First-principles data

According to PBEsol on HSE06 geometries, an Al–N defect pair (Al_Hf–N_O) in o-hafnium oxide in No. 29 (charge +3, spin 1/2, on the O site with 3 Hf at a mean 2.10 Å, about C1 symmetry, nucleus: Hf with 7 O at 2.06 to 2.29 Å, 3.08 Å from the atom with the most spin) (remark: the electron may be partly the host's own) has a N↑ − N↓ in the atom's Voronoi cell of 0.012 electrons.